DFT results

Formula	Space group	Case	Method	Result
niobium(IV) selenide	P$\bar{6}$m2, #187	Pb$_{\mathrm{Nb}}$ defect (site 3 of 3), site fraction 1/12	SOGGA	electronic density of states near the Fermi level (within about 0.4 eV) 0.713 states/eV per atom
Pd2SbTe3	P-3	-	LAK	electronic density of states near the Fermi level (within about 0.4 eV) 0.434 states/eV per atom
CuPd$_8$Y$_3$	Cm, #8	-	DFT (r2SCAN)	electronic density of states near the Fermi level (within about 0.4 eV) 0.489 states/eV per atom
AsSb$_2$Sc$_4$Te	P2/m, #10	Bi$_{\mathrm{As}}$ defect, site fraction 1/4	DFT (r2SCAN)	electronic density of states near the Fermi level (within about 0.4 eV) 0.342 states/eV per atom
Cu$_5$PdPt	Cm, #8	-	DFT-LDA	electronic density of states near the Fermi level (within about 0.4 eV) 0.357 states/eV per atom
In4GaAlSb6	C2	-	DFT-LDA	electronic density of states near the Fermi level (within about 0.4 eV) 0.406 states/eV per atom
GePdPt	P6$_3$mc, #186	Pt$_{\mathrm{i}}^{0}$ defect, 36-atom host supercell	N12	electronic density of states near the Fermi level (within about 0.4 eV) 0.357 states/eV per atom
B$_4$Ca$_2$Ir$_5$	Fmmm, #69	Ni$_{\mathrm{Ir}}$ defect (site 3 of 3), site fraction 1/15	DFT (r2SCAN)	electronic density of states near the Fermi level (within about 0.4 eV) 0.263 states/eV per atom
GeTe$_2$Y$_3$	C2/m, #12	P$_{\mathrm{Te}}$ defect (site 1 of 3), site fraction 1/12	DFT-LDA	electronic density of states near the Fermi level (within about 0.4 eV) 0.304 states/eV per atom
Rh3Bi2Se2	C2/m	-	DFT (PBEsol)	electronic density of states near the Fermi level (within about 0.4 eV) 0.503 states/eV per atom
S$_4$Sc$_3$	P$\bar{1}$, #2	O$_{\mathrm{S}}$ defect (5-fold site), site fraction 1/16	r²SCAN+D3(BJ)	electronic density of states near the Fermi level (within about 0.4 eV) 0.303 states/eV per atom
MgY2Zn4	C2/m	-	DFT (PBEsol)	electronic density of states near the Fermi level (within about 0.4 eV) 0.579 states/eV per atom; G$_H$ 38.75 GPa; polycrystalline Young's modulus (Hill) 98.18 GPa; Poisson's ratio (Voigt–Reuss–Hill average) 0.267; polycrystalline longitudinal sound velocity 4.633 km/s; polycrystalline transverse sound velocity 2.612 km/s
S$_4$Se$_3$Sn$_4$Te	Pm, #6	Vac$_{\mathrm{S}}^{0}$ defect (site 3 of 4), 24-atom host supercell	rev-vdW-DF2	electronic density of states near the Fermi level (within about 0.4 eV) 0.156 states/eV per atom
SSc$_4$Se$_3$	Cmmm, #65	P$_{\mathrm{Se}}$ defect (site 2 of 2), site fraction 1/12	DFT (PBEsol)	electronic density of states near the Fermi level (within about 0.4 eV) 0.496 states/eV per atom
IrB3	P-6m2	neutral B vacancy (4-fold site), 72-atom cell	vdW-DF-cx	electronic density of states near the Fermi level (within about 0.4 eV) 0.446 states/eV per atom
AlO$_4$W	P2$_1$/c, #14	-	DFT (r2SCAN)	electronic density of states near the Fermi level (within about 0.4 eV) 0.450 states/eV per atom
L12-ordered Au$_3$Cu	-	Ag$_{\mathrm{Au}}$ defect, site fraction 1/24	DFT (r2SCAN)	electronic density of states near the Fermi level (within about 0.4 eV) 0.279 states/eV per atom
CaCu$_2$Sr$_2$	P4/mbm, #127	-	r²SCAN+SOC	electronic density of states near the Fermi level (within about 0.4 eV) 0.624 states/eV per atom
CIn$_2$Y$_6$	Fm$\bar{3}$m, #225	-	hybrid DFT (HSE06)	electronic density of states near the Fermi level (within about 0.4 eV) 0.603 states/eV per atom
AuPd$_2$Se$_3$	P$\bar{3}$m1, #164	Cu$_{\mathrm{Au}}$ defect, site fraction 1/6	r²SCAN+SOC	electronic density of states near the Fermi level (within about 0.4 eV) 0.346 states/eV per atom
GeHf$_2$	I4/mcm, #140	Pd$_{\mathrm{Ge}}$ defect, Pd doping level: 25%	DFT (PBEsol)	electronic density of states near the Fermi level (within about 0.4 eV) 0.699 states/eV per atom
Ni3Ag5	Cmmm	-	DFT (PBEsol)	electronic density of states near the Fermi level (within about 0.4 eV) 1.228 states/eV per atom; spin polarization ratio near the Fermi energy -25.12 %; G$_H$ 43.13 GPa; polycrystalline Young's modulus (Hill) 117.8 GPa; maximum zone-centre vibrational frequency of the computational cell 223.6 cm⁻¹; max. atomic spin moment m$_s$ 0.284 Bohr magnetons
α-titanium	-	Sr$_{\mathrm{Ti}}$ defect, Sr doping level: 2.08%	DFT-LDA	electronic density of states near the Fermi level (within about 0.4 eV) 1.357 states/eV per atom
Pd8Au3	C2/m	-	hybrid DFT (HSE06)	electronic density of states near the Fermi level (within about 0.4 eV) 1.015 states/eV per atom